Simulation summary

compound & space group & case & functional & remark & result \\
\hline
La2PtAlSi2 & Imm2 & (100) surface, 6.4 Å film & PBE & - & density of states N(E) averaged over approximately E$_F$ ± 0.2 eV 0.809 states/eV per atom \\
rhombohedral Ti$_5$C$_2$N$_3$ & R$\bar{3}$m & B incorporated on the C sublattice, 25% B doping & LDA & - & density of states N(E) averaged over approximately E$_F$ ± 0.4 eV 0.348 states/eV per atom \\
Ga5Al3N3Sb3As2 & P3m1 & - & PBE+D2 & doubtful: it includes the strain energy of another functional's geometry & ΔE$_{mix}$ vs. P3m1 Ga$_5$Al$_3$N$_3$As$_5$ and P3m1 Ga$_5$Al$_3$N$_3$Sb$_5$ 8.236 meV atom⁻¹ \\
monoclinic ZrLi$_2$O$_3$ & - & - & PBEsol & - & cell volume per atom 10.0 Å³ per atom \\